{"compound": "Sr2PtCu", "space_group": "P21/m", "method": "r²SCAN", "net magnetic moment μ [μ_B/atom]": 0.00}
{"compound": "Cs2PdC2", "space_group": "P-3m1, trigonal", "method": "r²SCAN", "incompressibility [GPa]": 32}
{"compound": "ZnBeGe2N4", "space_group": "I-4, tetragonal", "system": "substitutional Co on the Ge site", "method": "the study of a defect (r²SCAN, against HSE06's band edges)", "defect formation energy (DFE) with E_F at the center of the band gap, under defect-favoring growth conditions [eV]": 3.21, "E_form (lowest-energy defect site, midgap E_F, growth conditions favouring the defect) [eV]": 3.21}
{"compound": "BaRh3Pb2", "space_group": "P6/mmm, hexagonal", "method": "r²SCAN", "incompressibility [GPa]": 103}
{"compound": "Sc4O4Se3", "space_group": "Amm2, orthorhombic", "method": "HSE", "calculated E_g^dir [eV]": 1.38}
{"compound": "Hf2SnC MAX phase", "method": "GGA-PBEsol", "crystallographic density D_x [g/cm³]": 11.95, "energy relative to competing phases [meV atom⁻¹]": -36, "Fermi-level density of states [per eV per atom]": 0.39, "measured": "density 11.8 g/cm³"}
{"compound": "Ag2GaAlO4", "space_group": "Pc", "method": "HSE", "calculated band gap [eV]": 2.16}
{"compound": "La2Ni3IrGe4", "space_group": "P4mm, tetragonal", "method": "r²SCAN", "remark": "−2.18 eV on another face", "F adsorption energy (r2SCAN) [eV]": -1.509}
{"compound": "PrPt3Cu2", "space_group": "P6/mmm, hexagonal", "system": "(10-11) slab", "method": "r²SCAN", "surface energy σ [J m-2]": 1.71}
{"compound": "Ti2CSb", "space_group": "P63/mmc, hexagonal", "system": "(0001) slab", "method": "r²SCAN", "workfunction [eV]": 5.29}
{"compound": "Cu7In8SnTe16", "space_group": "I-4, tetragonal", "method": "HSEsol", "calculated band gap [eV]": 0.00}
{"compound": "Ag2Al2Se3S", "space_group": "C2, monoclinic", "system": "substitutional Be on the Al site", "method": "r²SCAN, against HSE06's band edges", "donor energy level below the bottom of the conduction band [eV]": 2.27, "depth of the deepest CTL from the closest band edge [eV]": 0.24, "acceptor ionization energy [eV]": 0.24}